Computed values

1. Zn2AgLiPd2Ba2 (Pm): PET-OMat-S (machine-learned potential) mixing energy relative to BaPdAgZn and BaPdLiZn in the R3m structure -1.426 meV per atom